* CuAgBi (P-1): r2SCAN+rVV10 formation energy 0.05 eV per atom
* Sn3Sb4 (P-43m): G₀W₀@HSE06 with spin-orbit coupling inversion energy by G0W0 (negative if inverted) 0.88 eV, margin of the class by G0W0 0.88 eV, lasting inversion energy by G0W0 0.88 eV
* Ba21Bi8Br18 (No. 225), (100) surface: r²SCAN surface energy 0.22 J/m²
* Pt2CuIn (No. 139): r²SCAN bulk modulus 191 GPa